First-principles data

formula & symmetry & case & functional & remark & aluminum-27 A-tensor principal value closest to zero [MHz] & aluminum-27 A-tensor principal value ranked second by magnitude [MHz] & ²⁷Al principal hyperfine constant A_ii (largest in magnitude) [MHz] \\
\hline
2H-AlN & - & V_N defect, charge -2, spin 1/2, about Cs symmetry, nucleus: Al with 3 N at 1.93 to 1.96 Å, 2.74 Å from the atom with the most spin & HSE & rough, as it's sensitive to the k-mesh; the isotropic part lacks core polarization & 24.0 & 35.5 & 40.9 \\
theta-Al2O3 & C2/m & N on O's site, charge +2, spin 1/2, on the O site with 3 Al at a mean 1.83 Å, about C1 symmetry, nucleus: Al with 3 O at 1.72 to 1.75 Å and 1 N at 1.91 Å, 1.91 Å from the atom with the most spin & HSE & the isotropic part lacks core polarization & -21.4 & -25.3 & -25.8 \\